With r2SCAN+rVV10, we obtain for BaSnWO₆ (barium tin tungsten oxide) (P312) a V/N of 15.5 Å^3/atom.